DFT results

Q: What does GGA-PBEsol give for rock-salt lanthanum monophosphide (+2.4% shear strain between [110] and [001]) (remark: doubtful)?
A: The density of states within about 0.2 eV of the Fermi energy is 0.117 states/eV per atom.

Task: estimate the GGA-PBEsol result for trigonal LiAg2Cl2Br (P3m1) (-1.5% biaxial strain in the (0001) plane).
Answer: average electron effective mass 0.29 m₀

Task: estimate the GGA-PBE result for trigonal CrHfN2 (P-3m1) (on the lattice of HfMoN2).
Answer: net magnetic moment μ 0.62 μB per atom

Q: What does HSE06@PBE give for orthorhombic SnSiO4 (Cmmm)?
A: The computed VBM–CBM gap is 4.04 eV.

Q: What does GGA-PBE give for FeB-type titanium monosilicide (Pnma) (+1.5% uniaxial strain along [010]) (remark: without LO-TO splitting)?
A: The maximum zone-center phonon frequency (no LO-TO splitting) is 437 cm^-1.

Q: What does GGA-PBE give for ZnTe (zinc telluride) (+1% biaxial strain in the (001) plane)?
A: The mass per unit volume is 5.381 g/cc, the nearest-neighbor distance averaged over all atoms is 2.684 Å, the distance from zinc to the closest atom in its first coordination shell is 2.684 Å, the longest Zn–neighbour distance in the first coordination sphere is 2.684 Å and the lattice strain Δd/d0 of the (001) planes is -1.074 %.
As measured, unstrained ZnTe (zincblende, F-43m) has a density of 5.65 g/cm³ (300 K).

Q: What does GGA-PBE give for trigonal GaIn2AsSb2 (P3m1) (at 1.5 GPa)?
A: The lowest optical phonon frequency at Γ (imaginary shown as negative) is 32.56 cm^-1.

Q: What does r²SCAN give for cuprite-type argentous oxide (remark: doubtful: the gap is so narrow that the bands may be inverted)?
A: The average electron effective mass is 0.52 m₀.
Experiment gives it an electron mass of 0.7 m_e.

Q: What does PET-OMat-S (machine-learned potential) give for n = 3 Ruddlesden–Popper Ti3Sr4O10 (+0.8% uniaxial strain along [100])?
A: The ΔE vs. the undeformed cell is 0.559 meV per atom and the uniaxial stress (+ tensile, − compressive) is 1.743 GPa.

Task: estimate the GGA-PBEsol result for rhombohedral AlIn2ScO6 (R3) (+2.4% biaxial strain in the (0001) plane, other dimensions held).
Answer: computed lowest direct bandgap 2.605 eV

Q: What does SevenNet-l3i5 (machine-learned potential) give for monoclinic ScGaSi2O7 (C2)?
A: The lowest optical phonon frequency at Γ (imaginary shown as negative) is 141.7 cm^-1.

Q: What does GGA-PBE give for trigonal Zn4MnS5 (P3m1) (+4.5% shear strain between [0001] and [1-100])?
A: The maximum atom-resolved spin moment is 4.198 μB, the ΔE vs. the undeformed cell is 3.025 meV per atom and the shearing stress is 1.053 GPa.

Task: estimate the AM05 result for tetragonal TiFeLa2O6 (P4/mmm) (at 1.5 GPa).
Answer: net magnetic moment μ 0.33 μB per atom

Task: estimate the GGA-PBEsol result for orthorhombic SnTiCaSrO6 (Pmmm) (at 7.5 GPa).
Answer: longest Sr–neighbour distance in the first coordination sphere 2.776 Å and (V − V0)/V0 -3.872 %

Task: estimate the GGA-PBE result for rhombohedral NbAuCGe (R3m).
Answer: mass per unit volume 8.671 g/cc, nearest-neighbor distance averaged over all atoms 2.214 Å, a 3.414 Å, cell length c 21.32 Å and average distance from the Au site to the atoms in its nearest-neighbour shell 2.154 Å

Q: What does rev-vdW-DF2 give for trigonal Sc2Ge2Te5 (P-3m1) (-2.4% biaxial strain in the (0001) plane)?
A: The a is 4.069 Å, the cell length c is 17.35 Å, the mass per unit volume is 5.828 g/cc, the nearest-neighbor distance averaged over all atoms is 2.894 Å, the distance from tellurium to the closest atom in its first coordination shell is 2.825 Å and the longest Te–neighbour distance in the first coordination sphere is 3.039 Å.

Task: estimate the DFT-LDA result for 3R-niobium disulphide (R3m) (+2.25% shear strain between [0001] and [11-20]).
Answer: density of states within about 0.2 eV of the Fermi energy 0.842 states/eV per atom, mean carrier speed at the Fermi energy 2.643 10⁵ m/s, ΔE vs. the undeformed cell 0.332 meV per atom and shearing stress 0.279 GPa

Q: What does DFT-LDA give for tetragonal SnGeS2 (P4/mmm)?
A: The E_f is -0.48 eV/atom.

Q: What does GGA-PBE give for CsCl-type cobalt monosilicide?
A: The net magnetic moment μ is 0.27 μB per atom.

Task: estimate the vdW-DF-cx result for inverse perovskite InTi3N (+1.5% uniaxial strain along [110]).
Answer: ΔE vs. the undeformed cell 0.205 meV per atom and uniaxial stress (+ tensile, − compressive) 0.824 GPa

Q: What does GGA-PBEsol give for tetragonal Sn2ScKO6 (P4/mmm)?
A: The average electron effective mass is 0.22 m₀.

Task: estimate the LAK result for Hf2ZrTaSi4 (Pmm2) (remark: doubtful: it includes the strain energy of another functional's geometry).
Answer: E_f -0.32 eV/atom

Task: estimate the MACE-MPA-0 (machine-learned potential) result for rhombohedral AuAgSSe (R3m).
Answer: average volume per atom 25.0 Å3/atom

Task: estimate the r²SCAN result for Y3InC (Pm-3m) (-2.4% biaxial strain in the (110) plane).
Answer: mass per unit volume 5.703 g/cc, nearest-neighbor distance averaged over all atoms 2.616 Å, distance from indium to the closest atom in its first coordination shell 3.395 Å, longest In–neighbour distance in the first coordination sphere 3.516 Å and lattice strain Δd/d0 of the (110) planes 1.079 %